DFT results

DFT (PBEsol) run on BaAl3GaO7 (P63) finished: polycrystalline shear wave velocity = 4.173 km/s, Debye temperature from elastic wave velocities = 606.3 K
DFT (PBEsol) run on AlAuS2 (C2/c) finished: polycrystalline shear wave velocity = 2.420 km/s, Debye temperature from elastic wave velocities = 304.0 K
DFT (PBEsol) run on ordered GaP0.5As0.5 (Pmc21) finished: polycrystalline shear wave velocity = 3.149 km/s, Debye temperature from elastic wave velocities = 375.1 K
MACE-MPA-0+D3(BJ) (machine-learned potential) run on CuLu2O6Sc (P-1) finished: polycrystalline shear wave velocity = 3.115 km/s, Debye temperature from elastic wave velocities = 456.3 K
r2SCAN meta-GGA run on GaHf4Si3Ta4 (P2) finished: polycrystalline shear wave velocity = 3.136 km/s, Debye temperature from elastic wave velocities = 398.9 K
DFT (PBEsol) run on LaSn2Y (Pm) finished: polycrystalline shear wave velocity = 2.246 km/s, Debye temperature from elastic wave velocities = 243.0 K
MACE-MPA-0 (machine-learned potential) run on RhCo2Ir6 (Immm) finished: polycrystalline shear wave velocity = 3.207 km/s, Debye temperature from elastic wave velocities = 443.5 K
PET-MAD-S 1.6 (machine-learned potential) run on Ba8Ge3P8Sn (P1) finished: polycrystalline shear wave velocity = 2.194 km/s, Debye temperature from elastic wave velocities = 232.5 K
PET-OMat-S (machine-learned potential) run on AsCsPS7V (P1) finished: polycrystalline shear wave velocity = 1.551 km/s, Debye temperature from elastic wave velocities = 167.9 K
DFT (PBEsol) run on ClGeI3Rb2 (Immm) finished: polycrystalline shear wave velocity = 1.285 km/s, Debye temperature from elastic wave velocities = 126.3 K
PET-MAD-S 1.6 (machine-learned potential) run on CSi8Sn (Cm) finished: polycrystalline shear wave velocity = 4.292 km/s, Debye temperature from elastic wave velocities = 531.9 K
r2SCAN meta-GGA run on Be3HgS2Te2 (Cmm2) finished: polycrystalline shear wave velocity = 2.452 km/s, Debye temperature from elastic wave velocities = 294.5 K
PET-MAD-S 1.6 (machine-learned potential) run on ZrNb2Ti3Ge2Si (Amm2) finished: polycrystalline shear wave velocity = 3.527 km/s, Debye temperature from elastic wave velocities = 455.8 K
PET-OMat-S (machine-learned potential) run on Al8CoNiPt2Ru4 (I4/mmm) finished: polycrystalline shear wave velocity = 3.321 km/s, Debye temperature from elastic wave velocities = 463.2 K
PET-OMat-S (machine-learned potential) run on Pd2Pt6Ru (Immm) finished: polycrystalline shear wave velocity = 1.878 km/s, Debye temperature from elastic wave velocities = 253.8 K
r2SCAN meta-GGA run on AuCuIr4Zn6 (C2/m) finished: polycrystalline shear wave velocity = 2.328 km/s, Debye temperature from elastic wave velocities = 324.6 K
PET-MAD-S 1.6 (machine-learned potential) run on Ca4Ge3Nb4Sn (Amm2) finished: polycrystalline shear wave velocity = 2.668 km/s, Debye temperature from elastic wave velocities = 311.7 K
DFT (PBEsol) run on CsPdRbS2 (Imm2) finished: polycrystalline shear wave velocity = 1.821 km/s, Debye temperature from elastic wave velocities = 202.2 K
PET-OMAD-S+D3(BJ) (machine-learned potential) run on SrMg5Te2Se4 (C2) finished: polycrystalline shear wave velocity = 2.742 km/s, Debye temperature from elastic wave velocities = 320.5 K
PET-OMat-S (machine-learned potential) run on Ag4Zn4AlGa3Te12 (P1) finished: polycrystalline shear wave velocity = 1.750 km/s, Debye temperature from elastic wave velocities = 185.6 K
MACE-MPA-0 (machine-learned potential) run on UNi4Pt (R3m) finished: polycrystalline shear wave velocity = 2.290 km/s, Debye temperature from elastic wave velocities = 315.1 K
PET-OMat-S (machine-learned potential) run on GeRu3SiW (I4/mmm) finished: polycrystalline shear wave velocity = 3.004 km/s, Debye temperature from elastic wave velocities = 417.1 K
MACE-MPA-0 (machine-learned potential) run on CaGe3O9Sn (C2) finished: polycrystalline shear wave velocity = 3.182 km/s, Debye temperature from elastic wave velocities = 444.8 K
DFT (PBEsol) run on Al2AsInP2 (I-4m2) finished: polycrystalline shear wave velocity = 3.228 km/s, Debye temperature from elastic wave velocities = 377.7 K
PET-OMat-S (machine-learned potential) run on GeN4SiSn2 (Cm) finished: polycrystalline shear wave velocity = 3.685 km/s, Debye temperature from elastic wave velocities = 507.1 K
PET-OMat-S (machine-learned potential) run on HfLu2N4Sc2 (Cm) finished: polycrystalline shear wave velocity = 3.516 km/s, Debye temperature from elastic wave velocities = 482.6 K
DFT (PBEsol) run on Cs4BaSrCd2As4 (I-42m) finished: polycrystalline shear wave velocity = 1.436 km/s, Debye temperature from elastic wave velocities = 145.3 K, mh* (harmonic average over directions) = 2.033 mₑ
DFT (PBEsol) run on AlGaTe3 (Cc) finished: polycrystalline shear wave velocity = 1.827 km/s, Debye temperature from elastic wave velocities = 192.7 K
DFT (PBEsol) run on CaGaI3 (C2/m) finished: polycrystalline shear wave velocity = 1.219 km/s, Debye temperature from elastic wave velocities = 119.0 K
DFT (PBEsol) run on Rb4Sb4TiZr (I222) finished: polycrystalline shear wave velocity = 1.244 km/s, Debye temperature from elastic wave velocities = 120.8 K
AM05 run on F3In2 (C2/m) finished: polycrystalline shear wave velocity = 1.706 km/s, Debye temperature from elastic wave velocities = 213.4 K
MACE-MPA-0 (machine-learned potential) run on Cu2IrNiRu2 (C2/m) finished: polycrystalline shear wave velocity = 2.837 km/s, Debye temperature from elastic wave velocities = 401.0 K